Simulation summary

Within r²SCAN, Heusler SnFeRu2(1 1 1) is found to have a surface formation energy of 2.34 J m⁻².
ZrHfN(1 3 0) in Pmn2_1, #31 was studied in r²SCAN, where its surface formation energy equals 2.42 J m⁻².
Within r²SCAN, the (114) surface of Zn8GaSi7Sb16 in I-4 is found to have a surface formation energy of 0.63 J m⁻².
Within r²SCAN, the (110) surface of ScMg2Ag in F-43m is found to have a surface formation energy of 1.05 J m⁻².